Computed values

Calculations on a (110)-oriented surface of SiSn (space group F-43m) (6.4 Å layer with hydrogen surface passivation) with HSE06@PBE yield an electron affinity of 2.96 eV.
With PET-OMat-S (machine-learned potential), we obtain for a neutral Sb vacancy (next to 1 Al and 3 In) in InGa2Al2Sb5 (space group Cm) (30-atom cell, from the pure elements) a defect formation energy of 1.75 eV.